Computed values

LaYIn6 (P4/mmm), Zn substituting for In (next to 8 In, 2 La and 2 Y), 1 in 24 | PBEsol | electronic DOS in a window of about ±0.4 eV centered on the Fermi energy: 0.458 states/eV per atom
intermetallic Mg$_4$RhPd$_2$Au (#166), Mg$_{Rh}$ (q = 0), 32-site supercell | r2SCAN | electronic DOS in a window of about ±0.4 eV centered on the Fermi energy: 0.366 states/eV per atom
Sc$_4$GeTe$_4$ (#12), Bi$_{Te}$ (4-fold site), site fraction 1/24 | HSE06 | electronic DOS in a window of about ±0.4 eV centered on the Fermi energy: 0.124 states/eV per atom
titanium rhodium silicide TiRh$_2$Si (#139), V$_{Ti}$ (q = 0), 32-site supercell | PBEsol | electronic DOS in a window of about ±0.4 eV centered on the Fermi energy: 0.394 states/eV per atom
magnesium palladium aluminum germanide Mg$_3$PdAl$_3$Ge$_2$ (#189) | WC | electronic DOS in a window of about ±0.4 eV centered on the Fermi energy: 0.236 states/eV per atom
silver fluoride Ag$_5$F$_6$ (#12), V$_{Ag}$ (q = 0) (site 1 of 3), 33-site supercell | PBEsol | electronic DOS in a window of about ±0.4 eV centered on the Fermi energy: 0.533 states/eV per atom
hafnium titanium tantalum nitride Hf$_2$TiTaN (#123), V$_{Ta}$ (q = 0), 40-site supercell | WC | electronic DOS in a window of about ±0.4 eV centered on the Fermi energy: 0.775 states/eV per atom
vanadium platinum sulfide VPt$_3$S$_8$ (#164), Ta$_{Pt}$ (site 1 of 2), site fraction 1/9 | vdW-DF-cx | electronic DOS in a window of about ±0.4 eV centered on the Fermi energy: 0.441 states/eV per atom | maximum spin magnetic moment on a single atom: 1.172 μB
intermetallic IrCuZn$_6$ (#25), Ir$_{Zn}$ (q = 0) (site 3 of 4), 32-site supercell | LDA | electronic DOS in a window of about ±0.4 eV centered on the Fermi energy: 0.339 states/eV per atom
Au3Ag7Sn (P3m1), neutral Sn interstitial, 33-atom cell | PBEsol | electronic DOS in a window of about ±0.4 eV centered on the Fermi energy: 0.290 states/eV per atom
Hf5Fe2Au (I4/mcm), neutral Hf vacancy (14-fold site), 32-atom cell | PBEsol | electronic DOS in a window of about ±0.4 eV centered on the Fermi energy: 0.904 states/eV per atom
CaMgSn6 (P4/mmm) | r2SCAN | electronic DOS in a window of about ±0.4 eV centered on the Fermi energy: 0.425 states/eV per atom
lanthanum yttrium bismuth telluride LaYBiTe (#160), Br$_{Te}$, site fraction 1/7 | r2SCAN | electronic DOS in a window of about ±0.4 eV centered on the Fermi energy: 0.494 states/eV per atom
hafnium ruthenium silicide Hf$_2$RuSi$_2$ (#12), Co$_{Ru}$, site fraction 1/6 | PBEsol | electronic DOS in a window of about ±0.4 eV centered on the Fermi energy: 0.506 states/eV per atom
CdO (cadmium oxide) (#225), Ni$_{Cd}$, site fraction 1/16 | AM05 | electronic DOS in a window of about ±0.4 eV centered on the Fermi energy: 0.220 states/eV per atom | spin polarisation in the vicinity of the Fermi level: -30.29 % | M$_{tot}$ per cell: 2.179 μB | maximum spin magnetic moment on a single atom: 1.552 μB
intermetallic Ca$_2$VIr$_3$ (#194), Ti$_{V}$, site fraction 1/6 | r2SCAN+SOC | electronic DOS in a window of about ±0.4 eV centered on the Fermi energy: 0.732 states/eV per atom
intermetallic Ti$_3$In (#223) | TM | electronic DOS in a window of about ±0.4 eV centered on the Fermi energy: 1.427 states/eV per atom
tungsten platinum germanide WPt$_2$Ge$_3$ (#26), V$_{Ge}$ (q = 0) (next to 2 Ge, 5 Pt and 1 W), 24-site supercell | PBEsol | electronic DOS in a window of about ±0.4 eV centered on the Fermi energy: 0.355 states/eV per atom
Zr5Sn3C (P63/mcm), Sb substituting for Sn, 1 in 12 | PBEsol | electronic DOS in a window of about ±0.4 eV centered on the Fermi energy: 0.538 states/eV per atom
intermetallic Sc$_6$Ag$_5$Cu (#71), V$_{Sc}$ (q = 0) (next to 7 Ag, 1 Cu and 6 Sc), 24-site supercell | HSE12s | electronic DOS in a window of about ±0.4 eV centered on the Fermi energy: 0.661 states/eV per atom
titanium iridium germanide Ti$_6$IrGe$_2$ (#189), Ge$_{Ti}$ (q = 0) (14-fold site), 27-site supercell | HSE06 | electronic DOS in a window of about ±0.4 eV centered on the Fermi energy: 0.644 states/eV per atom
palladium tin antimonide Pd$_7$SnSb$_2$ (#69) | r2SCAN+SOC | electronic DOS in a window of about ±0.4 eV centered on the Fermi energy: 0.351 states/eV per atom
intermetallic TiAgCuAl (#99), Cu$_{Ti}$ (q = 0), 32-site supercell | vdW-DF-cx | electronic DOS in a window of about ±0.4 eV centered on the Fermi energy: 0.591 states/eV per atom
Ta4Se3S5 (Cm) | HSE06+D3(BJ) | electronic DOS in a window of about ±0.4 eV centered on the Fermi energy: 0.347 states/eV per atom | ΔE$_{mix}$ vs. R-3m TaSe$_2$ and R-3m TaS$_2$: 0.859 meV/atom